| crystal | symmetry | case | theory | ΔE_sub [eV] |
|---|---|---|---|---|
| RuBr3 | P63/mcm | I substituting for Br, 1 in 18 | PBE+D3(BJ) | 0.2 |